First-principles data

| Compound | Symmetry | Case | Functional | Remark | Result |
|---|---|---|---|---|---|
| ordered GaTe$_{0.625}$Se$_{0.375}$ | Pm | Pm order with 53% unlike pairs | PBEsol+D3(BJ) | doubtful: it includes the strain energy of another functional's geometry | E$_f$ -0.3 eV/atom |
| AlCuF$_6$ | P$\bar{3}$ | -2.4% biaxial strain in the (0001) plane | B1WC | doubtful | magnetic moment 0.1 μ_B/atom |
| MnLi$_2$SiSe$_4$ | I$\bar{4}$2m | - | optB86b-vdW | - | calculated bandgap energy 0.9 eV |
| LuAu2 | P6/mmm | +3.6% uniaxial strain along [0001], other dimensions held | r2SCAN+D4 | - | electronic density of states near the Fermi level (within about 0.2 eV) 0.543 states/eV per atom; Fermi velocity averaged over the Fermi surface 6.353 10⁵ m/s; σ$_{uniaxial}$ (tensile > 0) 3.925 GPa |
| C$_6$H$_4$Br$_2$O$_2$S | Pc | +2% biaxial strain in the (001) plane | PET-MAD-S 1.6+D3(BJ) (machine-learned potential) | - | ΔE vs. the undeformed cell 0.598 meV/atom; mean in-plane stress σ$_∥$ (positive = tensile) 0.322 GPa |
| Mo$_4$S$_6$TeSe | P1 | - | PET-OMat-S+D3(BJ) (machine-learned potential) | - | E$_f$ -0.9 eV/atom |
| ordered Ba$_{0.25}$Ca$_{0.75}$S | Cmmm | P2/m order | PET-OMat-S (machine-learned potential) | - | configurational energy (Cmmm ordering taken as zero) 0.000 meV/atom |
| GaAlTeSSe | Pc | - | B1WC | - | calculated bandgap energy 2.9 eV |
| Au$_2$SrGeS$_2$Se$_2$ | P2$_1$2$_1$2 | - | DFT-r2SCAN | - | E$_f$ -0.8 eV/atom |
| Ru$_3$Cd$_2$O$_8$ | C2/m | - | DFT-HSE06 | doubtful | calculated bandgap energy 0.6 eV |
| GeWS$_2$Se$_2$ | P$\bar{3}$m1 | - | r2SCAN+rVV10 | - | calculated bandgap energy 0.0 eV |
| CoAu3Al4 | P-3m1 | on the lattice of CoAu3Sn4 | DFT-r2SCAN | - | calculated bandgap energy 0.0 eV |
| Zn$_2$Cu$_9$ | C2/m | - | vdW-DF3-opt2 | - | electronic density of states near the Fermi level (within about 0.4 eV) 0.291 states/eV per atom |
| C$_5$H$_{12}$N$_2$S | P2$_1$/c | at 2 GPa | HSE06+D3(BJ) | doubtful | m$_e$* 3.45 m0 |
| SnV$_2$PtS$_8$ | P2/m | - | PET-OMat-S (machine-learned potential) | doubtful: it includes the strain energy of another functional's geometry | E$_f$ -0.5 eV/atom |
| Ni$_2$CoW | I4/mmm | - | RPA@r2SCAN | - | E$_f$ 0.0 eV/atom |